Calculated properties

With PET-MAD, by classical dynamics, we obtain for Hf5Ge4 (Pnma) (temperature: 1200) an average coefficient of linear thermal expansion between 300 K and 1200 K from MD simulations using a universal machine-learning potential of 9.4 ppm/K. With PET-OMat, by classical dynamics, we obtain for LaCoGe (P4/nmm) (temperature: 1200) an average coefficient of linear thermal expansion between 300 K and 1200 K from MD simulations using a universal machine-learning potential of 13.4 ppm/K. Calculations on NdPdP (P63/mmc) (temperature: 1200) with PET-OMat, by classical dynamics yield an average coefficient of linear thermal expansion between 300 K and 1200 K from MD simulations using a universal machine-learning potential of 14.0 ppm/K. Calculations on Y3Rh2Si3 (Cmcm) (temperature: 1200) with PET-MAD, by classical dynamics yield an average coefficient of linear thermal expansion between 300 K and 1200 K from MD simulations using a universal machine-learning potential of 11.6 ppm/K.